An oxygen divacancy (Va_O–Va_O) in hafnium(IV) oxide (HfO2) [No. 29] (charge +1, spin 1/2, on the O site with 3 Hf at a mean 2.10 Å and the O site with 4 Hf at a mean 2.18 Å, about C1 symmetry) was studied in DD-PBE0 on HSE06 geometries (remark: the electron may be partly the host's own), where its total hafnium spin population equals 0.68 electrons and its total oxygen spin population equals 0.32 electrons.